Computed values

- Sn3S4Se2 (space group R3), 2D sheet, 1 layer: evGW0@r2SCAN calculated lowest direct band-gap energy E_dir 3.481 eV
- Pb2SnS3, slab cut parallel to the (100) plane, about 8 Å thick ({110} on the underlying cubic axes), with Cd for the outermost Pb: vdW-DF3-opt1 EA 4.39 eV
- Pb3Hg3SeTe2S3 (space group Cm): r²SCAN mean atomic volume 31.0 Å3/atom
- Zn5Se4Te (space group Imm2), neutral native zinc interstitial (Zn_i), 30-atom cell: HSE calculated widest DOS gap near the Fermi level EF 1.161 eV, calculated energy of the lowest unoccupied state relative to the highest occupied state 0.801 eV
- Ta3MoS7Se (space group R3m), neutral Se-on-Ta antisite (site 3 of 3), 36-atom cell, from the pure elements: r2SCAN+D3(BJ) energy of formation 4.85 eV
- K2HfH6 (space group P-62m), (10-10) surface, 5.4 Å film: r²SCAN ionization potential (IP) 3.85 eV
- W2Ru5Co (space group Amm2), zirconium-for-tungsten substitution (ZrW) (site 1 of 2), 1 in 8: r²SCAN lattice parameter a 4.309 angstrom, b 5.436 angstrom, c lattice constant 9.414 angstrom, average of the 12 shortest interatomic distances from the doping site 2.747 angstrom, lattice volume change on a per-atom basis 1.103 %
- Hf3Zr3FeBi2 (space group P31m), titanium-for-zirconium substitution (TiZr), 1 in 9: GGA-PBEsol ΔE_sub 0.42 eV
- Ta8SbS15 (space group P3m1): LDA density of states N(E) averaged over approximately EF ± 0.4 eV 0.668 states/eV per atom
- TaWMo2(110) slab (space group P4/mmm), 9.0 Å film: v2-sregTM density of states N(E) averaged over approximately EF ± 0.2 eV 0.771 states/eV per atom
- MgZnO2(001) slab (space group I41/amd), 4.3 Å film: GGA-PBEsol surface energy γ 0.85 J/m2
- Ta4AlSi (space group P4/mcc): GGA-PBEsol density of states N(E) averaged over approximately EF ± 0.4 eV 0.596 states/eV per atom